{"formula": "HgI", "sg": "I4/mmm, No. 139", "xc": "r2SCAN+D4", "E_latt [kJ mol⁻¹]": 129.7}
{"formula": "β-ZrNBr", "xc": "HSE", "calculated minimum direct energy gap [eV]": 3.04}
{"formula": "Mg3SiS4Br2", "sg": "P21, No. 4", "xc": "r²SCAN", "magnetic moment [Bohr magnetons per atom]": 0.00}
{"formula": "DyPtSb", "sg": "F-43m", "xc": "GGA-PBE", "volumetric mass density [g/cm^3]": 11.01, "decomposition energy ΔEd (compound minus competing phases) [meV/atom]": -164, "DOS at the Fermi level [per eV per atom]": 0.00}
{"formula": "MnZnSe2", "sg": "P-4m2, No. 115", "xc": "GGA-PBEsol", "maximum on-site magnetic moment [Bohr magnetons]": 3.90, "Js [T]": 0.00, "min(E_non-FM) − EFM [meV per magnetic atom]": -200}
{"formula": "Be2Ta2C3", "sg": "R-3m, No. 166", "xc": "r²SCAN", "volume [Å³/atom]": 9.3}
{"formula": "Eu2IrIn", "sg": "Fm-3m", "xc": "r²SCAN", "magnetic moment [Bohr magnetons per atom]": 0.00}
{"formula": "PbCd2Se4", "sg": "P-3m1", "xc": "r²SCAN", "formation energy [eV atom⁻¹]": -0.43}
{"formula": "WIBr2", "sg": "Amm2, No. 38", "xc": "HSE06+D3", "magnetic moment [Bohr magnetons per atom]": 0.00}
{"formula": "TaLaO4", "sg": "Cmc21, No. 36", "xc": "DD-r2SCANH with spin-orbit coupling", "Eg^dir − Eg (DD-r2SCANH) [eV]": 0.08}
{"formula": "CuSrSi", "sg": "P63/mmc, No. 194", "xc": "GGA-PBE", "volume [Å³/atom]": 22.9}
{"formula": "KGaGe", "sg": "P63/mmc", "xc": "r2SCAN+rVV10", "magnetic moment [Bohr magnetons per atom]": 0.00}
{"formula": "Ag4K2Se3", "sg": "C2/m, No. 12", "xc": "HSE", "formation energy [eV atom⁻¹]": -0.62}
{"formula": "Na5VO8S", "sg": "P21, No. 4", "xc": "r²SCAN", "volumetric mass density [g/cm^3]": 2.46, "decomposition energy ΔEd (compound minus competing phases) [meV/atom]": 35, "E_coh [eV atom⁻¹]": 4.52}
{"formula": "CuBrCl", "sg": "P21", "xc": "r2SCAN+rVV10", "volume [Å³/atom]": 22.4}
{"formula": "MoSI", "sg": "C2/m, No. 12", "xc": "HSE", "calculated band-gap energy [eV]": 0.20}